Computed values

| compound | space group | theory | remark | result |
|---|---|---|---|---|
| Rb2Cu2Cl5 | Ima2 | HSE | the magnetic order is undecided | net magnetic moment 0.04 μB/atom |
| CaAg2SnS4 | P-42m | AFQMC on cohesion (with the RPA's size correction) | - | cohesive energy by AFQMC 3.657 eV per atom; share of the cohesive energy that comes from correlation 41 % |